First-principles data

According to HSE, the zinc vacancy in zinc monoselenide (in its lowest form at each charge) (remark: not checked against measurements) has a transition level above valence band (-1/-2) of 0.68 eV, a pressure coefficient of the transition level's height above the valence band (-1/-2) of -11 meV/GPa and a pressure coefficient of the transition level's depth below the conduction band (-1/-2) of 83 meV/GPa.